DFT results

Crystal & System & Method & Length of its F-Mo bond to the surface (before the kick) [Å] & Bader charge of the kicked F (before the kick) [e] & Mean Bader charge of the Mo bonded to it (before the kick) [e] \\
\hline
initially bare Mo(110), then modified (added F: 21.5 per nm²) & recoil ejection of F from the surface, kick along the outward normal to the F atom, which has 1 F-Mo bond to the surface and is outermost, 0.84 nm² cell at 0 K & DFT-r2SCAN & 1.85 & -0.49 & 2.67 \\